DFT results

| compound | functional | remark | result |
|---|---|---|---|
| film of WC(10$\bar{1}$0) on CdZnTe$_{2}$(001) [zincblende (100)] | r²SCAN+rVV10 | this method failed a lab check: work of separation | work of interfacial separation 0.81 J/m2 |
| I4/mmm Sr2TiO4(001) on P4/nmm TmOI(001) | r²SCAN+rVV10 | - | work of interfacial separation 0.30 J/m2; shortest distance across the interface 3.62 Å; interface dipole potential 0.11 eV |
| WSi$_{2}$(110) covered by K(110) | r²SCAN+rVV10 | - | work of separation (WoS) 0.89 J/m2; W$_{ad}$ (capped at 2γ_metal) 0.26 J/m2; contact angle 0 degrees; equilibrium interfacial distance d$_{0}$ 2.87 Å |
| film of WSe$_{2}$(0001) on MgB$_{7}$(011) | r²SCAN+rVV10 | - | work of interfacial separation 0.61 J/m2; shortest distance across the interface 2.27 Å; interface dipole potential -0.64 eV |
| P63mc InN(10-10) on Cmcm Ta3N5(110) | r²SCAN+rVV10 | - | work of interfacial separation 2.64 J/m2; shortest distance across the interface 2.07 Å; interface dipole potential -0.43 eV |
| Fd-3m La2Zr2O7(110) on Fd-3m Si(110) | r²SCAN+rVV10 | - | work of interfacial separation 1.25 J/m2; shortest distance across the interface 1.69 Å; interface dipole potential -1.98 eV |
| K(110) on Ti-ended TiB2(0001) (aluminium diboride structure) | r²SCAN+rVV10 | - | work of separation (WoS) 1.15 J/m2; W$_{ad}$ (capped at 2γ_metal) 0.26 J/m2; contact angle 0 degrees; equilibrium interfacial distance d$_{0}$ 3.26 Å |
| film of HfRu(111) on BaAgP(0001) | r²SCAN+rVV10 | this method failed a lab check: work of separation | work of interfacial separation 2.15 J/m2 |
| Ia-3 Sc2O3(100) on I4/mmm Ba3In2O6(001) | r²SCAN+rVV10 | - | work of interfacial separation 1.43 J/m2; shortest distance across the interface 1.99 Å; interface dipole potential 1.03 eV |
| film of Ni$_{2}$Si(001) on ThGe(100) | r²SCAN+rVV10 | - | work of interfacial separation 2.95 J/m2; shortest distance across the interface 2.37 Å; work function of Ni$_{2}$Si minus that of ThGe 0.90 eV |
| film of PdTe(0001) on B$_{6}$As(0001) | r²SCAN+rVV10 | this method failed a lab check: work of separation | work of interfacial separation 2.02 J/m2 |
| Fm-3m CaS(100) on R-3m Ba3As2O8(01-12) | r²SCAN+rVV10 | - | work of interfacial separation 0.68 J/m2; shortest distance across the interface 2.36 Å; interface dipole potential 1.20 eV |